Simulation summary

AlScMgO4 (R3m, No. 160), +0.5% biaxial strain in the (0001) plane / DFT-PBE / strain energy: 0.425 meV/atom / average of the two in-plane principal stresses (tension taken as positive): 1.422 GPa
Nb3Hf5 (Pm, No. 6), at 5 GPa / DFT (LDA) / mean atomic volume: 18.8 Å^3/atom
ZnCdSSe (Pm), -2% uniaxial strain along [010] / DFT-PBE / directional harmonic mean hole mass ⟨1/mh*⟩⁻¹: 0.246 m_0 / strain energy: 2.080 meV/atom / tension-positive uniaxial stress: -1.251 GPa
Al2PAs (P3m1), +2% biaxial strain in the (0001) plane, other dimensions held / DFT-r2SCAN / calculated direct gap Eg,dir: 2.457 eV
NiAs-type SnPt (P63/mmc, No. 194), +2% uniaxial strain along [1-100] / DFT-PBEsol / electronic density of states near the Fermi level (within about 0.2 eV): 0.368 states/eV per atom / mean Fermi speed: 9.735 10⁵ m/s / strain energy: 2.013 meV/atom / tension-positive uniaxial stress: 1.679 GPa
HfZrCr3N5 (Imm2), on the lattice of HfZrTi3N5 / DFT-PBE / ⟨dNN⟩: 2.151 Å / mean bond length between the Cr site and its 6 nearest neighbours: 2.173 Å
C15 Ni2Gd / DFT (LDA) / electronic density of states near the Fermi level (within about 0.2 eV): 0.508 states/eV per atom / largest local spin magnetic moment μ_spin: 6.894 μB
Ta6ZrC7 (Immm) / DFT (LDA) / calculated E_gap: 0.00 eV
Zn2GeO3 (P3m1, No. 156) / LDA (VWN) / calculated direct gap Eg,dir: 1.037 eV
HgMg3S4 (P3m1, No. 156) / DFT-r2SCAN / calculated density: 3.556 g/cm3 / ⟨dNN⟩: 2.465 Å / a-axis lattice constant: 4.065 Å / length of lattice vector c: 13.11 Å / mean bond length between the Mg site and its 4 nearest neighbours: 2.458 Å
Mo2ZrHfN4 (P-6m2, No. 187) / DFT-r2SCAN / electronic density of states near the Fermi level (within about 0.4 eV): 0.248 states/eV per atom
AlHf2B2 (Cmmm, No. 65) / AM05 / electronic density of states near the Fermi level (within about 0.2 eV): 0.271 states/eV per atom
Pb3SeTe2 (C2/c, No. 15) / MACE-MPA-0 (machine-learned potential) / energy difference ΔE with respect to the Immm ordered configuration: 0.459 meV/atom
ScOH (Fddd, No. 70) / DFT-PBE / mean atomic volume: 11.4 Å^3/atom
cubic perovskite CdRbF3 / LDA+U / aggregate compressional wave velocity VP: 4.614 km s⁻¹ / polycrystalline transverse sound velocity: 2.267 km s⁻¹ / Debye temperature from elastic wave velocities: 298.5 K; vs experiment: longitudinal speed of sound = 4.387 km/s (cubic perovskite, 298 K, Hill average of single-crystal elastic constants, ultrasonic pulse), transverse speed of sound = 2.274 km/s (perovskite (cubic), 298 K, Hill average from single-crystal constants, ultrasonic pulse), Debye temperature = 294.5 K (perovskite (cubic), 298 K, from elastic constants, from room-temperature elastic constants, Hill average)
Mg2ZnO3 (P-6m2), +2.4% uniaxial strain along [1-100] / DFT-PBE / static dielectric constant ε0: 9.8